orthorhombic ordered In0.75Al0.25Sb0.25P0.5As0.25 (Ima2) by r2SCAN meta-GGA -> calculated Eg 0.42 eV
orthorhombic PdPtCuAl (Fmmm) by r2SCAN+SOC -> V/N 13.6 A^3/atom
α-UO3 (P-3m1), neutral U vacancy, 36-atom cell, O-rich by HSE06 hybrid DFT (remark: doubtful: it includes the strain energy of another functional's geometry) -> defect formation energy 8.46 eV
NiCuTe (F-43m), neutral Ni interstitial, 24-atom cell by GGA-PBEsol -> mean density of states in a window of roughly ±0.4 eV centred on EF 0.518 states/eV per atom
monoclinic CaYSc2Se4 (P2/m), neutral vacant Se site (Vac_Se) (next to 1 Ca, 3 Sc and 2 Y), 32-atom cell, from the pure elements by DFT-LDA (remark: doubtful: it includes the strain energy of another functional's geometry) -> defect formation energy 4.36 eV
(10-10)-oriented hexagonal YAgAl surface (P-62m), 12.4 Å film by HSE06 hybrid DFT (remark: doubtful: it includes the strain energy of another functional's geometry) -> specific surface energy 1.32 J m-2
LiFePb2O6 (R3) by GGA-PBEsol -> formation energy -1.27 eV per atom
monoclinic Zr3Ru2Si4 (C2/m) by GGA-PBEsol -> θD from elastic constants 480.2 K
(11-20)-oriented rhombohedral La2YSc surface (R3m), 3.5 Å film by BEEF-vdW -> mean density of states in a window of roughly ±0.2 eV centred on EF 2.738 states/eV per atom
orthorhombic BaInP (Pnma), substitutional Se impurity at the P site (Se_P), 1 in 8 by HSE06 hybrid DFT -> mean density of states in a window of roughly ±0.4 eV centred on EF 0.213 states/eV per atom
(110)-oriented cubic CaYIr surface (F-43m), 11.9 Å film by HSE06 hybrid DFT -> workfunction 3.06 eV
rhombohedral RbTlBr3 (R-3) by r2SCAN+D3(BJ)-ATM -> calculated widest band gap in the vicinity of the Fermi level 1.855 eV, calculated highest occupied to lowest unoccupied eigenvalue gap 1.107 eV
trigonal HgZn5Se2Te4 (P3) by GGA-PBEsol -> formation energy -0.40 eV per atom
tetragonal MnFeCo2Ni4 (P4mm) by OFR2 -> mean density of states in a window of roughly ±0.4 eV centred on EF 0.941 states/eV per atom, near-EF spin polarization -28.69 %, maximum local spin moment 3.331 μB
monoclinic PbSnS2 (P21/c), two-dimensional crystal, 1 layer by r2SCAN meta-GGA (remark: doubtful: it includes the strain energy of another functional's geometry) -> formation energy -0.53 eV per atom
trigonal Ba3CaFe2O9 (P-3m1), neutral Ca antisite on the Ba site (Ca_Ba) (site 1 of 2), 30-atom cell by r2SCAN meta-GGA -> mean radial displacement of the defect's first coordination shell (positive outward) -0.016 angstrom, maximum host-atom displacement Δr_max 0.255 angstrom
hexagonal Ti4AuSbN2 (P-6m2), neutral vacant Sb site (Vac_Sb), 32-atom cell by r2SCAN meta-GGA (remark: doubtful: the cell, or its vacuum, may be too small for this result) -> mean radial displacement of the defect's first coordination shell (positive outward) -0.004 angstrom, maximum host-atom displacement Δr_max 0.035 angstrom
monoclinic LuO2 (C2/m), substitutional Ti impurity at the Lu site (Ti_Lu), 1 in 8 by PET-OMat-S (machine-learned potential) -> substitutional energy 1.87 eV
rhombohedral Ti3Ag3S8 (R-3m), neutral vacant S site (Vac_S) (next to 2 Ag and 2 Ti), 28-atom cell by HSE06 hybrid DFT (remark: doubtful: the average over energy may be far from the value at the Fermi level itself, and can even change the other way) -> mean density of states in a window of roughly ±0.4 eV centred on EF 0.240 states/eV per atom
(100)-oriented tetragonal SrAgZnSi2 surface (I-4m2), 6.4 Å film by r2SCAN meta-GGA -> specific surface energy 1.07 J m-2
Ru4GeSi3 (P4/mmm) by BEEF-vdW -> mean density of states in a window of roughly ±0.4 eV centred on EF 0.169 states/eV per atom
(110)-oriented cubic ZrCoNiZn surface (F-43m), 8.5 Å film by HSE06 hybrid DFT -> calculated Eg 0.00 eV
orthorhombic Ba3SnO (Imma), neutral vacant O site (Vac_O), 30-atom cell by r2SCAN meta-GGA -> mean radial displacement of the defect's first coordination shell (positive outward) 0.140 angstrom, maximum host-atom displacement Δr_max 0.166 angstrom
hexagonal KMnCO3F (P-6c2) by HSE06 hybrid DFT (remark: not the ground state) -> calculated widest band gap in the vicinity of the Fermi level 4.458 eV, calculated highest occupied to lowest unoccupied eigenvalue gap 4.458 eV, maximum local spin moment 4.412 μB